DFT results

| formula | space group | system | functional | result |
|---|---|---|---|---|
| Ti2GeSi3 | C2221 | dilute Pt solute | r2SCAN | heat of solution of Pt -0.18 eV; heat of solution of Pt at saturation 1.44 eV; change of volume by one atom of Pt -1.0 Å³ |
| CoFe₃ | P4/mmm | dilute Pt impurity | r2SCAN | heat of solution of Pt -0.84 eV; heat of solution of Pt at saturation 0.06 eV; change of volume by one atom of Pt 7.0 Å³ |
| discandium carbide (Sc₂C) | P3̄m1 | dilute Pt impurity | r2SCAN | heat of solution of Pt -0.84 eV; heat of solution of Pt at saturation 2.30 eV; change of volume by one atom of Pt 10.5 Å³; binding energy of Pt with a vacancy 0.01 eV |